Compound, System, Theory, Remark, Internal bias voltage at zero displacement field (top minus bottom electron barrier height) [V]
a shorted capacitor of polar (Pca21) Hf0.5Zr0.5O2 (001) between RuAl(110) electrodes, "8 cation planes thick, ordered alloy, CsCl-type RuAl strained to fit the film, abrupt single-domain model, polarization counted from cubic fluorite, with 1/2 O removed and 1/2 F added for each outermost cation at its top interface", TASK on r²SCAN+rVV10 geometries, "not checked against measurements; such voltages were far off in lab checks, mostly with the wrong sign", 0.17
(001)-oriented polar orthorhombic HfO2 (space group Pca2_1) between short-circuited (110)-oriented tungsten electrodes, "8 cation planes thick, bcc W strained to fit the film, abrupt single-domain model, polarization counted from cubic fluorite, with 1/2 O removed and 1/2 N added for each outermost cation at its top interface", PBEsol on r²SCAN+rVV10 geometries, "not checked against measurements; such voltages were far off in lab checks, mostly with the wrong sign", -0.39